Computed values

We ran r2SCAN on RhC6N6H3 (P-31m, #162) (under biaxial strain of +2.4% in the (0001) plane) and found that its hole effective mass (harmonic mean over directions) is 2.913 mₑ, its strain energy E_s is 0.780 meV/atom and its mean in-plane stress (negative in compression) is 0.378 GPa.
When wolframite indium niobate (+0.8% uniaxial strain parallel to [100]) is calculated with PBEsol, the hole effective mass (harmonic mean over directions) is 1.925 mₑ, the strain energy E_s is 0.288 meV/atom and the uniaxial stress (tension positive) is 1.091 GPa.
When Li4CdN2 (C2/m, #12) (under biaxial strain of -1.2% in the (0001) plane) is calculated with LDA, the hole effective mass (harmonic mean over directions) is 1.166 mₑ, the strain energy E_s is 1.580 meV/atom and the mean in-plane stress (negative in compression) is -2.029 GPa.
When C6H2B2Cl2O4 (P-1) (at 6 GPa) is calculated with r2SCAN+D3(BJ) (remark: doubtful), the hole effective mass (harmonic mean over directions) is 1.144 mₑ.
When CaNa2I4 (C2/m, #12) is calculated with PBEsol (remark: doubtful), the hole effective mass (harmonic mean over directions) is 0.946 mₑ.
We ran rMS-RPBEl on Mg2MnCl6 (C2/m, #12) (FM state) (remark: doubtful) and found that its hole effective mass (harmonic mean over directions) is 1.681 mₑ.
When K3AsP2 (C2/c, #15) is calculated with PBEsol (remark: doubtful), the hole effective mass (harmonic mean over directions) is 2.554 mₑ.
We ran LDA on P2OS2 (C2/m, #12) and found that its hole effective mass (harmonic mean over directions) is 0.877 mₑ.
We ran PBEsol on YTeS (Cm, #8) (remark: doubtful) and found that its hole effective mass (harmonic mean over directions) is 0.736 mₑ.
When W4S3Se5 (Pm, #6) ((001)-plane biaxial strain: +1.6%, cell clamped out of plane) is calculated with rev-vdW-DF2, the hole effective mass (harmonic mean over directions) is 0.760 mₑ, the strain energy E_s is 7.373 meV/atom and the mean in-plane stress (negative in compression) is 3.780 GPa.
When CaHgPH (P63mc, #186) is calculated with WC, the hole effective mass (harmonic mean over directions) is 0.373 mₑ.
We ran rVV10 on C16H4F6P2Se2 (P-1, #2) and found that its hole effective mass (harmonic mean over directions) is 2.326 mₑ, its Voigt–Reuss–Hill shear modulus is 7.50 GPa, its Hill Young's modulus E_H is 19.51 GPa and its Poisson's ratio ν_H in the Hill approximation is 0.300.
When As2SSe2 (C2/m, #12) (under 1 GPa) is calculated with r2SCAN+D4, the hole effective mass (harmonic mean over directions) is 0.436 mₑ and the median optical excitation energy is 3.010 eV.
We ran GLLB-SC on ilmenite-type lithium niobate and found that its hole effective mass (harmonic mean over directions) is 2.240 mₑ.
When Al2Ga3N3As2 (C2) (+3% biaxial strain in the (001) plane) is calculated with PBEsol (remark: doubtful), the hole effective mass (harmonic mean over directions) is 0.699 mₑ.
We ran r2SCAN on K2GeBr6 (I4/m, #87) (remark: doubtful) and found that its hole effective mass (harmonic mean over directions) is 1.403 mₑ.
When Mg2CdZn2O5 (I-4m2) is calculated with r2SCAN, the hole effective mass (harmonic mean over directions) is 1.062 mₑ.
We ran optB88-vdW on IrF3 (R-3c) and found that its hole effective mass (harmonic mean over directions) is 2.176 mₑ.
When MgHg3S4 (C2/m, #12) is calculated with SG4, the hole effective mass (harmonic mean over directions) is 0.414 mₑ.
When Ga2S3 (gallium(III) sulfide) (Cm, #8) (+1.6% uniaxial strain parallel to [001]) is calculated with rVV10 (remark: doubtful), the hole effective mass (harmonic mean over directions) is 1.095 mₑ.
When SrMgPF (P4/nmm, #129) is calculated with SCAN+rVV10 (remark: doubtful), the hole effective mass (harmonic mean over directions) is 0.655 mₑ.
We ran MS-B86bl on MgGa2Se4 (magnesium gallium selenide) (P-42m, #111) (remark: doubtful) and found that its hole effective mass (harmonic mean over directions) is 0.874 mₑ.
When Na5AgAs2S8 (Pm) (-0.75% uniaxial strain along [010]) is calculated with PBEsol, the hole effective mass (harmonic mean over directions) is 1.234 mₑ, the strain energy E_s is 0.202 meV/atom and the uniaxial stress (tension positive) is -0.252 GPa.
When BaSr3Zr4O12 (P-42m) is calculated with GLLB-SC (remark: doubtful), the hole effective mass (harmonic mean over directions) is 3.713 mₑ.